DFT results

Formula & Symmetry & System & Functional & Remark & Result & lab value \\
\hline
Na2MgSnS4 & I-4 & - & HSE & - & lattice thermal conductivity in its best direction at 300 K by the Boltzmann equation in HSE06 2.56 W/(m K) & - \\
Hg2 Mg3 Se5 & I$\bar{4}$m2, no. 119 & - & HSE & - & lattice thermal conductivity in its best direction at 300 K by the Boltzmann equation in HSE06 2.26 W/(m K) & - \\
Cu1 P3 Sr2 Zn2 & P6$_{3}$/mmc, no. 194 & - & HSE & - & lattice thermal conductivity in its best direction at 300 K by the Boltzmann equation in HSE06 6.51 W/(m K) & - \\
Ca4 F6 O1 & P4$_{2}$/nmc, no. 137 & temperature: 300 & HSE & - & lattice thermal conductivity in its best direction at 300 K by the Boltzmann equation in HSE06 4.65 W/(m K); mean lattice thermal conductivity with one isotope of each element at 300 K by the Boltzmann equation in HSE06 4.60 W/(m K); share of the heat-carrying phonons' scattering that is by four-phonon collisions at 300 K by the Boltzmann equation in HSE06 9.9 %; free path beyond which half of the heat is carried at 300 K by the Boltzmann equation in HSE06 16.6 nm; lattice thermal conductivity along a at 300 K by the Boltzmann equation in HSE06 4.65 W/(m K); lattice thermal conductivity along b at 300 K by the Boltzmann equation in HSE06 4.65 W/(m K) & - \\
Cd2 Mg1 Te3 & Cc, no. 9 & - & HSE & - & lattice thermal conductivity in its best direction at 300 K by the Boltzmann equation in HSE06 4.92 W/(m K) & - \\
Mg1 N2 Ti1 & P2/c, no. 13 & temperature: 300 & HSE & - & lattice thermal conductivity in its best direction at 300 K by the Boltzmann equation in HSE06 8.16 W/(m K); mean lattice thermal conductivity with one isotope of each element at 300 K by the Boltzmann equation in HSE06 6.96 W/(m K); share of the heat-carrying phonons' scattering that is by four-phonon collisions at 300 K by the Boltzmann equation in HSE06 21.1 %; free path beyond which half of the heat is carried at 300 K by the Boltzmann equation in HSE06 4.0 nm; lattice thermal conductivity along a at 300 K by the Boltzmann equation in HSE06 5.04 W/(m K); lattice thermal conductivity along b at 300 K by the Boltzmann equation in HSE06 7.86 W/(m K) & - \\
Na2 Se3 Zr1 & C2/m, no. 12 & - & HSE & - & lattice thermal conductivity in its best direction at 300 K by the Boltzmann equation in HSE06 1.58 W/(m K) & - \\
inverse spinel NiFe$_{2}$O$_{4}$ & P4$_{1}$22, no. 91 & temperature: 300, grain: 20 & HSE & without scattering by spins & lattice thermal conductivity in its best direction at 300 K by the Boltzmann equation in HSE06 26.28 W/(m K); mean lattice thermal conductivity with one isotope of each element at 300 K by the Boltzmann equation in HSE06 25.38 W/(m K); lattice thermal conductivity along a at 300 K by the Boltzmann equation in HSE06 24.63 W/(m K); lattice thermal conductivity along b at 300 K by the Boltzmann equation in HSE06 24.63 W/(m K); lattice thermal conductivity along c at 300 K by the Boltzmann equation in HSE06 26.28 W/(m K) & NiFe2O4 (inverse spinel, Fd-3m): thermal conductivity = 3.8 W/(m K) (298 K, approximate value) \\
cubic AlSb & - & - & HSE & - & lattice thermal conductivity in its best direction at 300 K by the Boltzmann equation in HSE06 60.56 W/(m K); share of the lattice thermal conductivity in HSE06 at 300 K that is left in grains of 50 nm 19.2 % & - \\
Be2 Te3 Zn1 & Cc, no. 9 & - & HSE & - & lattice thermal conductivity in its best direction at 300 K by the Boltzmann equation in HSE06 19.01 W/(m K) & - \\
ZnTe & F-43m & temperature: 300 & HSE & - & lattice thermal conductivity in its best direction at 300 K by the Boltzmann equation in HSE06 17.29 W/(m K); mean lattice thermal conductivity with one isotope of each element at 300 K by the Boltzmann equation in HSE06 17.94 W/(m K); share of the heat-carrying phonons' scattering that is by four-phonon collisions at 300 K by the Boltzmann equation in HSE06 19.3 %; free path beyond which half of the heat is carried at 300 K by the Boltzmann equation in HSE06 344.2 nm; lattice thermal conductivity along a at 300 K by the Boltzmann equation in HSE06 17.29 W/(m K); lattice thermal conductivity along b at 300 K by the Boltzmann equation in HSE06 17.29 W/(m K) & thermal conductivity = 0.18 W/(cm K) (300 K, lattice part) \\
Ca2In2O5 & Pnma & - & HSE & - & lattice thermal conductivity in its best direction at 300 K by the Boltzmann equation in HSE06 4.36 W/(m K) & - \\
Ba5Ta4O15 & P-3m1 & temperature: 300 & HSE & - & lattice thermal conductivity in its best direction at 300 K by the Boltzmann equation in HSE06 3.08 W/(m K); mean lattice thermal conductivity with one isotope of each element at 300 K by the Boltzmann equation in HSE06 2.66 W/(m K); share of the heat-carrying phonons' scattering that is by four-phonon collisions at 300 K by the Boltzmann equation in HSE06 9.0 %; free path beyond which half of the heat is carried at 300 K by the Boltzmann equation in HSE06 9.3 nm; lattice thermal conductivity along a at 300 K by the Boltzmann equation in HSE06 3.08 W/(m K); lattice thermal conductivity along b at 300 K by the Boltzmann equation in HSE06 3.08 W/(m K) & - \\
alpha-Zn$_{2}$V$_{2}$O$_{7}$ & C2/c, no. 15 & - & HSE & - & lattice thermal conductivity in its best direction at 300 K by the Boltzmann equation in HSE06 3.31 W/(m K) & - \\
O3 Sc1 Y1 & Pnma, no. 62 & - & HSE & - & lattice thermal conductivity in its best direction at 300 K by the Boltzmann equation in HSE06 3.54 W/(m K) & - \\
Ag1 In1 Mg1 Se3 & C222, no. 21 & temperature: 300 & HSE & - & lattice thermal conductivity in its best direction at 300 K by the Boltzmann equation in HSE06 1.72 W/(m K); mean lattice thermal conductivity with one isotope of each element at 300 K by the Boltzmann equation in HSE06 1.60 W/(m K); share of the heat-carrying phonons' scattering that is by four-phonon collisions at 300 K by the Boltzmann equation in HSE06 25.8 %; free path beyond which half of the heat is carried at 300 K by the Boltzmann equation in HSE06 67.8 nm; lattice thermal conductivity along a at 300 K by the Boltzmann equation in HSE06 1.32 W/(m K); lattice thermal conductivity along b at 300 K by the Boltzmann equation in HSE06 1.71 W/(m K) & - \\
Mg2 S3 Zn1 & Cmc2$_{1}$, no. 36 & temperature: 300, grain: 20 & HSE & - & lattice thermal conductivity in its best direction at 300 K by the Boltzmann equation in HSE06 15.79 W/(m K); mean lattice thermal conductivity with one isotope of each element at 300 K by the Boltzmann equation in HSE06 14.73 W/(m K); share of the heat-carrying phonons' scattering that is by four-phonon collisions at 300 K by the Boltzmann equation in HSE06 9.1 %; free path beyond which half of the heat is carried at 300 K by the Boltzmann equation in HSE06 103.2 nm; lattice thermal conductivity along a at 300 K by the Boltzmann equation in HSE06 12.89 W/(m K); lattice thermal conductivity along b at 300 K by the Boltzmann equation in HSE06 13.74 W/(m K) & - \\
Na8 O6 Sn1 & P6$_{3}$cm, no. 185 & temperature: 300 & HSE & - & lattice thermal conductivity in its best direction at 300 K by the Boltzmann equation in HSE06 2.95 W/(m K); mean lattice thermal conductivity with one isotope of each element at 300 K by the Boltzmann equation in HSE06 2.92 W/(m K); share of the heat-carrying phonons' scattering that is by four-phonon collisions at 300 K by the Boltzmann equation in HSE06 6.9 %; free path beyond which half of the heat is carried at 300 K by the Boltzmann equation in HSE06 32.9 nm; lattice thermal conductivity along a at 300 K by the Boltzmann equation in HSE06 2.95 W/(m K); lattice thermal conductivity along b at 300 K by the Boltzmann equation in HSE06 2.95 W/(m K) & - \\
Al1 As1 Ga1 P1 & I2$_{1}$2$_{1}$2$_{1}$, no. 24 & temperature: 300 & HSE & - & lattice thermal conductivity in its best direction at 300 K by the Boltzmann equation in HSE06 33.04 W/(m K); mean lattice thermal conductivity with one isotope of each element at 300 K by the Boltzmann equation in HSE06 32.16 W/(m K); share of the heat-carrying phonons' scattering that is by four-phonon collisions at 300 K by the Boltzmann equation in HSE06 6.2 %; free path beyond which half of the heat is carried at 300 K by the Boltzmann equation in HSE06 322.9 nm; lattice thermal conductivity along a at 300 K by the Boltzmann equation in HSE06 33.04 W/(m K); lattice thermal conductivity along b at 300 K by the Boltzmann equation in HSE06 31.92 W/(m K) & - \\
delta-Lu$_{6}$UO$_{12}$ & - & temperature: 300 & HSE & - & lattice thermal conductivity in its best direction at 300 K by the Boltzmann equation in HSE06 6.46 W/(m K); mean lattice thermal conductivity with one isotope of each element at 300 K by the Boltzmann equation in HSE06 5.33 W/(m K); share of the heat-carrying phonons' scattering that is by four-phonon collisions at 300 K by the Boltzmann equation in HSE06 15.4 %; free path beyond which half of the heat is carried at 300 K by the Boltzmann equation in HSE06 81.8 nm; lattice thermal conductivity along a at 300 K by the Boltzmann equation in HSE06 4.77 W/(m K); lattice thermal conductivity along b at 300 K by the Boltzmann equation in HSE06 4.77 W/(m K) & - \\
O4 Sr1 Tb2 & Pnma, no. 62 & - & HSE & - & lattice thermal conductivity in its best direction at 300 K by the Boltzmann equation in HSE06 5.85 W/(m K) & - \\
powellite (CaMoO$_{4}$) & - & - & HSE & - & lattice thermal conductivity in its best direction at 300 K by the Boltzmann equation in HSE06 3.01 W/(m K) & - \\
Cu1 Ga1 Te4 Zn2 & I$\bar{4}$2m, no. 121 & - & HSE & - & lattice thermal conductivity in its best direction at 300 K by the Boltzmann equation in HSE06 10.98 W/(m K) & - \\
Al3 As2 Cu1 Se2 & P$\bar{4}$m2, no. 115 & temperature: 300 & HSE & - & lattice thermal conductivity in its best direction at 300 K by the Boltzmann equation in HSE06 11.56 W/(m K); mean lattice thermal conductivity with one isotope of each element at 300 K by the Boltzmann equation in HSE06 9.58 W/(m K); share of the heat-carrying phonons' scattering that is by four-phonon collisions at 300 K by the Boltzmann equation in HSE06 14.0 %; free path beyond which half of the heat is carried at 300 K by the Boltzmann equation in HSE06 103.7 nm; lattice thermal conductivity along a at 300 K by the Boltzmann equation in HSE06 11.56 W/(m K); lattice thermal conductivity along b at 300 K by the Boltzmann equation in HSE06 11.56 W/(m K) & - \\
Al2 Cu2 S3 Te1 & C2, no. 5 & - & HSE & - & lattice thermal conductivity in its best direction at 300 K by the Boltzmann equation in HSE06 4.99 W/(m K) & - \\
GaGeO3 & P-31m & - & HSE & - & lattice thermal conductivity in its best direction at 300 K by the Boltzmann equation in HSE06 28.71 W/(m K) & - \\
RbGeB3O7 & Pna21 & - & HSE & - & lattice thermal conductivity in its best direction at 300 K by the Boltzmann equation in HSE06 1.50 W/(m K) & - \\
CdAlBiTe & Pca21 & temperature: 300 & HSE & - & lattice thermal conductivity in its best direction at 300 K by the Boltzmann equation in HSE06 4.33 W/(m K); mean lattice thermal conductivity with one isotope of each element at 300 K by the Boltzmann equation in HSE06 3.86 W/(m K); share of the heat-carrying phonons' scattering that is by four-phonon collisions at 300 K by the Boltzmann equation in HSE06 16.0 %; free path beyond which half of the heat is carried at 300 K by the Boltzmann equation in HSE06 161.3 nm; lattice thermal conductivity along a at 300 K by the Boltzmann equation in HSE06 3.65 W/(m K); lattice thermal conductivity along b at 300 K by the Boltzmann equation in HSE06 3.51 W/(m K) & - \\
Cd1 Mg4 S5 & I$\bar{4}$m2, no. 119 & - & HSE & - & lattice thermal conductivity in its best direction at 300 K by the Boltzmann equation in HSE06 15.72 W/(m K) & - \\
MgBe2Te3 & Cmc21 & temperature: 300 & HSE & - & lattice thermal conductivity in its best direction at 300 K by the Boltzmann equation in HSE06 19.06 W/(m K); mean lattice thermal conductivity with one isotope of each element at 300 K by the Boltzmann equation in HSE06 20.85 W/(m K); share of the heat-carrying phonons' scattering that is by four-phonon collisions at 300 K by the Boltzmann equation in HSE06 11.7 %; free path beyond which half of the heat is carried at 300 K by the Boltzmann equation in HSE06 127.3 nm; lattice thermal conductivity along a at 300 K by the Boltzmann equation in HSE06 15.97 W/(m K); lattice thermal conductivity along b at 300 K by the Boltzmann equation in HSE06 17.38 W/(m K) & - \\
B3 Ca4 N6 Na1 & Im$\bar{3}$m, no. 229 & - & HSE & - & lattice thermal conductivity in its best direction at 300 K by the Boltzmann equation in HSE06 2.53 W/(m K) & - \\
Ag1 In5 Se8 & P$\bar{4}$2m, no. 111 & - & HSE & - & lattice thermal conductivity in its best direction at 300 K by the Boltzmann equation in HSE06 3.09 W/(m K) & - \\